Relaxed structures from a DFT study of the reaction Mo(CH2CHCH2)Cp(CO)2* + O* → MoCp(CO)2* + CH2CH(CH2)O* on Mo(321) precovered with 10.8 O per nm²

They can include metastable forms and reference structures, such as a clean host or a free molecule. Learned potentials proposed many of the starting structures, and made any amorphous part.

A slab (Mo99O18), relaxed in rev-vdW-DF2 with the first 45 atoms held:
117
Lattice="13.6343 0 0 -5.9991 12.2436 0 0 0 25" pbc="T T F"
Mo 0 0 6
Mo 2.363 1.36 6
Mo 4.727 2.721 6
Mo 7.09 4.081 6
Mo 9.453 5.442 6
Mo -1.818 6.802 6
Mo 0.545 8.162 6
Mo 2.909 9.523 6
Mo 5.272 10.883 6
Mo 9.271 0.291 6.841
Mo 11.635 1.652 6.841
Mo 0.364 3.012 6.841
Mo 2.727 4.373 6.841
Mo 5.09 5.733 6.841
Mo 7.453 7.093 6.841
Mo -3.818 8.454 6.841
Mo -1.454 9.814 6.841
Mo 0.909 11.175 6.841
Mo 4.908 0.583 7.683
Mo 7.272 1.943 7.683
Mo 9.635 3.304 7.683
Mo -1.636 4.664 7.683
Mo 0.727 6.025 7.683
Mo 3.09 7.385 7.683
Mo 5.454 8.745 7.683
Mo 7.817 10.106 7.683
Mo -3.454 11.466 7.683
Mo 0.545 0.875 8.525
Mo 2.909 2.235 8.525
Mo 5.272 3.595 8.525
Mo 7.635 4.956 8.525
Mo 9.998 6.316 8.525
Mo -1.272 7.677 8.525
Mo 1.091 9.037 8.525
Mo 3.454 10.397 8.525
Mo 5.817 11.758 8.525
Mo 9.817 1.166 9.366
Mo 12.18 2.526 9.366
Mo 0.909 3.887 9.366
Mo 3.272 5.247 9.366
Mo 5.636 6.608 9.366
Mo 7.999 7.968 9.366
Mo -3.272 9.328 9.366
Mo -0.909 10.689 9.366
Mo 1.454 12.049 9.366
Mo 3.103 0.112 10.205
Mo 5.472 1.477 10.207
Mo 7.837 2.828 10.203
Mo 10.196 4.195 10.23
Mo -1.085 5.549 10.233
Mo 1.279 6.915 10.216
Mo 3.638 8.27 10.189
Mo 6.008 9.636 10.198
Mo -5.258 10.98 10.205
Mo 12.398 0.42 11.042
Mo 1.156 1.775 11.011
Mo 3.503 3.146 11.046
Mo 5.867 4.496 11.034
Mo -0.681 8.588 11.046
Mo 1.672 9.945 11.035
Mo 8.226 5.841 11.065
Mo -3.051 7.213 11.08
Mo 4.038 11.302 11.062
Mo 8.035 0.68 11.926
Mo 10.378 2.071 11.93
Mo -0.865 3.406 11.89
Mo 1.498 4.758 11.941
Mo 3.834 6.13 11.901
Mo 6.198 7.491 11.9
Mo 8.582 8.834 11.937
Mo -2.712 10.228 11.924
Mo -0.364 11.585 11.935
Mo 6.053 2.42 12.746
Mo 4.242 9.201 12.742
Mo 6.652 10.523 12.74
Mo -4.662 11.937 12.748
Mo 3.69 1.083 12.759
Mo 8.467 3.781 12.789
Mo -0.424 6.478 12.809
Mo 1.881 7.873 12.759
Mo 10.844 5.098 12.91
Mo 12.969 1.251 13.407
Mo 1.685 2.592 13.516
Mo 4.099 4.037 13.516
Mo 6.378 5.313 13.518
Mo -2.402 8.059 13.531
Mo -0.096 9.449 13.517
Mo 2.191 10.79 13.528
Mo 8.742 6.708 13.601
Mo 4.687 12.025 13.559
Mo 8.387 1.432 14.317
Mo -0.399 4.114 14.291
Mo 4.205 6.943 14.314
Mo 6.596 8.167 14.316
Mo 5.997 0.107 14.445
Mo 10.87 2.544 14.364
O -3.125 6.466 14.44
O 3.935 10.358 14.422
Mo -2.366 10.971 14.417
O 8.066 4.918 14.456
Mo 1.839 5.552 14.47
Mo 8.928 9.58 14.451
O 4.069 0.65 14.75
O 6.504 2.019 14.737
O 7.005 10.076 14.744
O -4.283 11.505 14.748
O -0.044 6.103 14.811
O 2.32 7.478 14.752
O 11.403 4.312 14.877
O 10.113 0.963 15.203
O 1.361 3.721 15.169
O 3.634 5.064 15.171
O 5.915 6.514 15.174
O -2.882 9.202 15.187
O -0.558 10.529 15.166
O 1.747 11.884 15.207
O 8.371 7.871 15.292
